PBEsol gives Hf2SnGeO8 (space group Cmmm) an enthalpy of formation of -2.7 eV/atom. vdW-DF3-opt2 predicts that H4SnN2F2 (space group C2/m) (remark: doubtful: it includes the strain energy of another functional's geometry) has an enthalpy of formation of -1.0 eV/atom. HSE06 predicts that Ga2PN (space group P4/mmm) (-2.4% biaxial strain in the (001) plane) (remark: without LO-TO splitting) has a top zone-centre optical mode of 400 cm⁻¹. PBEsol gives Ba4PbO5 (space group I4) (+2% biaxial strain in the (001) plane) a volume per atom of 21 A^3/atom. r²SCAN predicts that Pb2ZrTiO6 (space group Cm) (-4.5% biaxial strain in the (010) plane, other dimensions held) has a computed band-gap energy of 2.7 eV. r²SCAN+D3(BJ) predicts that TiS2 (space group P63mc) (+1.6% biaxial strain in the (0001) plane) has an εzz (z normal to the (0001) plane) of -0.770 %. MACE-MPA-0 (machine-learned potential) predicts that Ta2Ru6Al3Zn (space group I4mm) has a bulk modulus B0 of 208 GPa. PET-OMat-S (machine-learned potential) predicts that Pd2HfGe2 (space group I4/mmm) has an enthalpy of formation of -0.5 eV/atom.